Computed values

r²SCAN gives KNaPtO₂ (space group Pmmn) a net magnetization of 0.0 μ_B/atom.
r²SCAN gives Sc₂₀Zr₇N₂₆ (space group R3̄m) a net magnetization of 0.0 μ_B/atom.